Cl solute occupying a host-atom site in the Σ5 (310)/[001] symmetric tilt GB of fcc Cu, GB coverage: 1 Cl/(0.20 nm²), loading: tension along the GB normal, T: 0 K, lateral lattice: fixed, bicrystal: 40 sites, min. width: 3.6 Å, GB spacing: 12 Å, strain reference: clean bicrystal length / DFT (r2SCAN) (remark: a rearranged structure's, as its atoms slid first) / bond length of the Cu–Cu neighbors most stretched under load at peak stress: 3.58 Å / largest empty-sphere radius at the maximum stress, measured to nuclear centres: 2.1 Å / maximum interatomic lateral slip at the point of maximum stress: 0.6 Å